PET-OMat-S (machine-learned potential) gives Nb1 O8 Ta1 V2 [C222] a polycrystalline transverse sound velocity of 3.184 km/s and a Debye temperature derived from elastic moduli of 455.1 K.
Stillinger-Weber (force field) predicts that Cd3 Hg2 S1 Te4 [Cm] has a VRH shear modulus G of 19.09 GPa, a VRH Young's modulus of 50.37 GPa, a maximum phonon frequency at Γ (simulation cell) of 330.2 1/cm, an energy relative to the composition-weighted average of Hg5STe4 and Cd5STe4 in their Imm2 forms of 0.250 meV atom⁻¹, a ν (Hill average) of 0.320 and a speed of sound (longitudinal, polycrystalline) of 3.282 km/s.
DFT-HSE06 gives the (11-20) surface of Cd2SSe [R3m] (4.3 Å film) a CBM depth below vacuum of 3.55 eV.
DFT-PBEsol gives a neutral aluminum-on-nickel antisite defect in Al7 Ni1 [P-1] (32-atom cell) a N(E) within ~0.4 eV of EF of 0.413 states/eV per atom.